Simulation summary

intermetallic CoPtPdZn [Pmm2, no. 25], +2% (100) biaxial strain / PBE / d_max from Pd to its first coordination shell 2.914 Å / strain perpendicular to the (100) plane -1.357 %